Compound	Case	Method	Remark	ΔE_init(O 1s) relative to the mean binding energy inside defect-free a-La2O3 [eV]	Final-state contribution to the O 1s core-level shift relative to the mean line inside defect-free amorphous La2O3 [eV]
a-La2O3/a-HfO2 stack	O atom (bonded to 4 La at 2.37 to 2.52 Å; 2.7 Å from the defect's centre; 3.1 Å into the amorphous La2O3 from the interface) at an O vacancy (charge +1; spin moment 1 μB; 3.5 Å into the amorphous La2O3 from the interface) in a stack	PBEsol ΔSCF on HSE06 geometries	atoms' shifts narrowly missed their lab check; one small model of the interface	0.30	-0.06